First-principles data

| crystal | symmetry | case | functional | remark | result |
|---|---|---|---|---|---|
| amorphous SiO2 after drying, with exposed, strained Si and a free OH coverage of 1.4 per nm² | - | reaction SiH3Cl → SiH3* + Cl* (opening one of the surface's Si-O bonds), 1.45 nm² surface unit cell, gas-phase pressure of 10 Pa | transition-state theory on optB88-vdW//r²SCAN+rVV10 | r2SCAN+rVV10 missed its lab check on sticking probabilities; an unconfirmed saddle; one patch of a glass that a learned potential made; the slab has a lower form; with estimated vibrations | Arrhenius activation energy referenced to the adsorbed state at 250 °C 0.35 eV; log10 of the first-order rate constant for reaction of the adsorbed species, in s⁻¹, at 250 °C 8.6; lg(k_rev/s⁻¹), T = 250 °C 1.7; log10(r_fwd / s⁻¹) per site at 250 °C, reverse reaction neglected 1.5 |
| orthorhombic (Pca2_1) Hf0.5Zr0.5O2(001) ferroelectric capacitor with O-terminated IrO2(100) electrodes at zero bias | - | 8 cation planes thick, ordered alloy, rutile IrO2 strained to fit the film, abrupt single-domain model, polarization counted from cubic fluorite, polarized from bottom to top, with one O moved from the film's outermost layer into the electrode at the top interface, one per 79 Å², neutral cell, planes counted from the interface that the polarization points away from | r²SCAN+rVV10 | not checked against measurements; an electrode reconstructed; the film became distorted at an interface | DOS(E_F) of cation plane 7 0.0020 per eV per cation; DOS(E_F) of cation plane 8 0.046 per eV per cation |
| monoclinic HfO2 | P21/c | La on Hf's site next to a vacancy of O, charge -2, spin 1/2, on the O site with 3 Hf at a mean 2.08 Å, about C1 symmetry, nucleus: O with 4 Hf at 2.15 to 2.31 Å, 3.96 Å from the atom with the most spin | DD-PBE0 on HSE06 geometries | - | ¹⁷O A_iso -7.76 MHz; A_dip(¹⁷O) (A∥ = A_iso + 2A_dip) -1.95 MHz; C_Q(¹⁷O) -0.85 MHz; integrated spin magnetization in the atom's Voronoi volume 0.027 electrons |
| clean Cu2O(111) surface | - | ordered monolayer of the thiol C11H22S (R-SH → RS* + H*, R = undec-10-enyl, H* on a surface anion), 3.23 molecules/nm², 1 per cell | BEEF-vdW on rev-vdW-DF2 geometries | not checked against measurements; a non-stoichiometric surface may be more stable; includes a rearrangement of the surface | per-molecule reaction energy ΔE_r (from the uncoated surface and gaseous reactant, ΔE_r < 0 favorable) -2.23 eV |